According to transition-state theory on ωB97M-V//r²SCAN+rVV10, the etch step (*Si)GeH2Cl + HF(g) + H2O(g) → *SiH + GeH2ClF(g) + H2O(g) (HF breaking the last Ge-Si back bond, with H2O as the proton's relay) on mono-H-terminated Si(111), one H per top-layer Si (lateral cell area of 1.15 nm²) (remark: r2SCAN+rVV10 missed its lab check on barriers) has a log10 of the rate constant of crossing the barrier in s⁻¹ (from the adsorbed state, 25 °C) of -22.4, a log10 of the rate constant of crossing the barrier in s⁻¹ (from the adsorbed state, 250 °C) of -8.1 and a log10 of the rate constant of crossing the barrier in s⁻¹ (from the adsorbed state, 600 °C) of -0.6.

At the rev-vdW-DF2 level, the CH3NC* + O* → CH2NC* + OH* step on the (110) surface of Mo (remark: not checked against measurements) shows a reaction energy (each species adsorbed separately) of 1.13 eV.

At the HSE06//r²SCAN+rVV10 level, the reaction HF(g) → HF(surface, split or whole) on 4H-SiC(0001), with one H on each top Si atom, after adsorbing 4.1 HF per nm² (lateral cell area of 0.98 nm²) (remark: r2SCAN+rVV10 missed its lab check on metals; a rebuilt layer, which a real surface needn't reach; on the hexagonally stacked one of this polytype's two terraces) shows a mean reaction energy (from zero up to this coverage) of -0.87 eV and a mean reaction energy (from 3.1 per nm² up to this coverage) of -0.96 eV.

According to hybrid DFT (HSE06), a missing O atom in zircon-type HfSiO4 (charge -1, spin 1/2, about Cs symmetry, nucleus: Hf with 7 O at 2.11 to 2.26 Å, 3.36 Å from the atom with the most spin) (remark: hardly checked against measurements for such a metal; this charge is never the stable one; the orbital term is left out, and may be large; the isotropic part lacks core polarization) has an isotropic ¹⁷⁷Hf hyperfine coupling a of 70.0 MHz and an axial ¹⁷⁷Hf hyperfine coupling b (A∥ = a + 2b) of 8.59 MHz.

At the transition-state theory on optB88-vdW//r²SCAN+rVV10 level, the reaction N-H* + HfCp(NMe2)3 → N-Hf(C5H5)(NMe2)2* + HNMe2 (HfCp(NMe2)3 = (cyclopentadienyl)tris(dimethylamido)hafnium) on AlN(0001) with 3/4 ML NH2 and 1/4 ML NH3 on the top-layer Al atoms (at a gas pressure of 10 Pa, in a 1.00 nm² simulation cell) (remark: r2SCAN+rVV10 missed its lab check on sticking probabilities; an upper limit; the final products' energy is unknown; the polar slab has an unscreened field; the product isn't quite the equation's) shows a log10 of the net rate per site in s⁻¹, ignoring competing reactions (150 °C) of -18.3, a log10 of the net rate per site in s⁻¹, ignoring competing reactions (250 °C) of -15.6, a log10 of the net rate per site in s⁻¹, ignoring competing reactions (350 °C) of -13.8 and a log10 of the net rate per site in s⁻¹, ignoring competing reactions (450 °C) of -12.5.

At the PBE0-D3(BJ)//ωB97X-D3(BJ) level, gaseous MgCl(OEt) (name: chloro(ethoxo)magnesium) (remark: not checked against measurements) shows a vertical ionization energy of 9.56 eV, an adiabatic ionization energy of 9.08 eV, a vertical electron affinity of 0.29 eV, an adiabatic electron affinity of 0.84 eV and an anion vertical detachment energy of 1.72 eV.

At the HSE06 (partly with r²SCAN force constants) + T-matrix and Boltzmann transport level, Sb on Si's site in beta-Si3N4 (space group P63/m) (charge +1, no free-carrier scattering, 1e20 defects/cm³, averaged over directions) (remark: the same calculation in r2SCAN missed its lab check on dopants that give free carriers; may not be converged in the phonon mesh; this method makes the pure crystal's conductivity far too high) shows a lattice thermal conductivity at 300 K (with only the defect's mass change) of 84.4 W/(m K).

At the ωB97M-V//PBE0-D3(BJ) level, gaseous Al(CH3CH(CH2)CH3)3 (10 Pa in a N2 background of 100 Pa) (remark: not checked against measurements) shows a log10 of the equilibrium fraction of formula units that are monomers (100 °C) of 0.0, a log10 of the equilibrium fraction of formula units that are monomers (200 °C) of 0.0, a log10 of the equilibrium fraction of formula units that are monomers (300 °C) of 0.0 and a log10 of the equilibrium fraction of formula units that are monomers (400 °C) of 0.0.